## Ca4Pd3Sb8 (P-4m2)
GGA-PBEsol results
near-Fermi-level density of states (DOS, window half-width ≈ 0.4 eV): 0.584 states/eV per atom

## Ta₅Se₂, point defect Va_Ta⁰ (next to 14 Ta) in a sheet, 28-atom simulation cell, Se-rich chemical potentials
GGA-PBEsol results
energy of formation: 3.9 eV

## Sc₂ZrS₃ (P6₃/mmc), point defect Scᵢ⁰, relative to the pure elements, supercell of 36 atoms
r2SCAN+SOC results
remark: doubtful: it includes the strain energy of another functional's geometry
energy of formation: 4.0 eV

## Sr₉Sn₃O₂ (P-3m1)
r²SCAN results
calculated HOMO-LUMO gap: 0.154 eV